Calculated properties

With DFT (r2SCAN), we obtain for a neutral Al-on-Ga antisite (site 3 of 4) in Ga4AlAs5 (R3m) (40-atom cell) a mean radial displacement of the defect's first coordination shell (positive outward) of -0.002 Å and a max. displacement of host atoms of 0.004 Å.